{"compound": "La2GeI2", "space_group": "P-3m1", "system": "freestanding sheet, 2-layer-thick film", "method": "rVV10", "electron affinity [eV]": 4.60}
{"compound": "perovskite yttrium scandate", "system": "(001) face, 10.8 Å thick", "method": "TM", "electron affinity [eV]": 2.23}
{"compound": "Rb2MgCl2Br2", "space_group": "I4/mmm", "system": "(100) face, 10.0 Å thick", "method": "DFT (PBEsol)", "electron affinity [eV]": 1.92}
{"compound": "Ti2GeO6", "space_group": "C2/c", "system": "(110) face, 7.7 Å thick", "method": "DFT (PBEsol)", "electron affinity [eV]": 4.36}
{"compound": "cesium hexachlorostannate(IV) (Cs2SnCl6)", "space_group": "P-3m1", "system": "(10-10) face, 6.2 Å thick", "method": "r²SCAN+SOC", "electron affinity [eV]": 3.09}
{"compound": "KHI2", "space_group": "I4/mcm", "system": "(100) face, 11.8 Å thick", "method": "HSE12s", "electron affinity [eV]": 1.87}
{"compound": "hexagonal YH3O3", "system": "(0001) face, 8.7 Å thick", "method": "vdW-DF3-opt1", "electron affinity [eV]": 1.87}
{"compound": "1T-tin(IV) sulfide", "system": "freestanding sheet, layer count 1", "experiment": "SnS2 (P-3m1): electron affinity 4.24 eV", "method": "rev-vdW-DF2", "electron affinity [eV]": 5.44}
{"compound": "BeZnS2", "system": "(010) film, about 12 Å thick ({10-10} on the underlying hexagonal axes), with Te for the outermost S", "method": "WC", "electron affinity [eV]": 3.04}
{"compound": "SrOsO3", "space_group": "C2/m", "system": "(001) surface, 16.4 Å film", "method": "MS-B86bl", "electron affinity [eV]": 3.85}
{"compound": "MgYAlGe2", "space_group": "P3m1", "system": "(11-20) face, 4.2 Å thick", "method": "DFT-LDA", "electron affinity [eV]": 3.79}
{"compound": "Cs2AuCdO", "space_group": "P2_1/m", "system": "(010) face, 4.9 Å thick", "method": "r²SCAN+D3(BJ)", "electron affinity [eV]": 1.53}